First-principles data

At the r²SCAN level, Co migration by the interstitial mechanism in C (Fd-3m) (diamond-cubic, charge 0, unpaired electrons: 1) shows a 3D migration barrier of 0.40 eV.